According to scalar-relativistic Hartree-Fock, an isolated Ne⁰–S⁰ atom pair (lowest-lying state found, measured from the free-atom dissociation limit) (remark: not checked against measurements) has an interaction energy (2.4 Å apart) of 0.405 eV, an interaction energy (2.6 Å apart) of 0.202 eV and an interaction energy (2.8 Å apart) of 0.100 eV. According to scalar-relativistic ωB97M-V, an isolated Co⁰–Rb⁰ atom pair (lowest-lying state found, measured from the free-atom dissociation limit) (remark: not checked against measurements) has an interaction energy (0.25 Å apart) of 10212.7 eV, an interaction energy (0.3 Å apart) of 6761.7 eV, an interaction energy (0.35 Å apart) of 4473.1 eV, an interaction energy (0.4 Å apart) of 3081.6 eV, an interaction energy (0.45 Å apart) of 2210.7 eV and an interaction energy (0.5 Å apart) of 1619.5 eV. According to scalar-relativistic MP2, an isolated Na⁰–Ru⁰ atom pair (lowest-lying state found, measured from the free-atom dissociation limit) (remark: not checked against measurements) has an interaction energy (1.2 Å apart) of 34.36 eV, an interaction energy (1.3 Å apart) of 21.97 eV, an interaction energy (1.4 Å apart) of 14.18 eV, an interaction energy (1.5 Å apart) of 9.387 eV, an interaction energy (1.6 Å apart) of 6.364 eV and an interaction energy (1.8 Å apart) of 2.588 eV. According to scalar-relativistic ωB97M-V, an isolated Cs⁰–Bi⁰ atom pair (lowest-lying state found, measured from the free-atom dissociation limit) (remark: not checked against measurements; lacks spin-orbit coupling, which matters here) has an interaction energy (2 Å apart) of 10.31 eV, an interaction energy (2.2 Å apart) of 4.737 eV, an interaction energy (2.4 Å apart) of 1.975 eV, an interaction energy (2.6 Å apart) of 0.658 eV, an interaction energy (2.8 Å apart) of -0.156 eV and an interaction energy (3 Å apart) of -0.734 eV. According to scalar-relativistic CCSD(T), an isolated N⁰–Zr⁰ atom pair (lowest-lying state found, measured from the free-atom dissociation limit) (remark: not checked against measurements) has an interaction energy (1.4 Å apart) of -2.598 eV and an interaction energy (1.5 Å apart) of -4.634 eV. At the scalar-relativistic MP2 level, an isolated Cs⁰–Pb⁰ atom pair (lowest-lying state found, measured from the free-atom dissociation limit) (remark: not checked against measurements; lacks spin-orbit coupling, which matters here) shows an interaction energy (2 Å apart) of 10.35 eV, an interaction energy (2.2 Å apart) of 5.040 eV, an interaction energy (2.4 Å apart) of 2.294 eV, an interaction energy (2.6 Å apart) of 0.809 eV, an interaction energy (2.8 Å apart) of -0.324 eV and an interaction energy (3 Å apart) of -0.953 eV. At the scalar-relativistic LDA level, an isolated He⁰–As⁰ atom pair (lowest-lying state found, measured from the free-atom dissociation limit) (remark: not checked against measurements) shows an interaction energy (0.7 Å apart) of 55.39 eV, an interaction energy (0.8 Å apart) of 33.21 eV, an interaction energy (0.9 Å apart) of 20.17 eV, an interaction energy (1 Å apart) of 12.48 eV, an interaction energy (1.1 Å apart) of 7.932 eV and an interaction energy (1.2 Å apart) of 5.226 eV. According to scalar-relativistic ωB97M-V, an isolated O⁰–Hf⁰ atom pair (lowest-lying state found, measured from the free-atom dissociation limit) (remark: not checked against measurements) has an interaction energy (0.5 Å apart) of 844.6 eV, an interaction energy (0.6 Å apart) of 460.5 eV and an interaction energy (0.7 Å apart) of 254.7 eV. According to scalar-relativistic CCSD(T), an isolated Na⁰–I⁰ atom pair (lowest-lying state found, measured from the free-atom dissociation limit) (remark: not checked against measurements; less sure, as one determinant describes the pair poorly) has an interaction energy (0.45 Å apart) of 1522.2 eV. According to scalar-relativistic CCSD(T), an isolated pair of neutral Cu and W atoms (lowest electronic state found, relative to the separate atoms) (remark: not checked against measurements; lacks spin-orbit coupling, which matters here) has an interaction energy (2 Å apart) of -0.612 eV and an interaction energy (2.2 Å apart) of -1.568 eV. According to scalar-relativistic LDA, an isolated pair of neutral F and Os atoms (lowest electronic state found, relative to the separate atoms) (remark: not checked against measurements) has an interaction energy (0.5 Å apart) of 996.1 eV, an interaction energy (0.6 Å apart) of 535.8 eV and an interaction energy (0.7 Å apart) of 293.9 eV. At the scalar-relativistic PBE0 level, an isolated pair of neutral C and Na atoms (lowest electronic state found, relative to the separate atoms) (remark: not checked against measurements) shows an interaction energy (0.07 Å apart) of 8666.4 eV, an interaction energy (0.1 Å apart) of 5171.7 eV, an interaction energy (0.125 Å apart) of 3632.4 eV, an interaction energy (0.15 Å apart) of 2670.4 eV, an interaction energy (0.2 Å apart) of 1599.1 eV and an interaction energy (0.25 Å apart) of 1062.2 eV.